formula & symmetry & theory & remark & highest zone-center phonon [cm-1] \\
\hline
BaMg3GeN4 & Cm & r2SCAN meta-GGA & without LO-TO splitting & 739 \\
Ba₂FeO₆Y & Fm3̄m & r²SCAN+U & without LO-TO splitting & 694 \\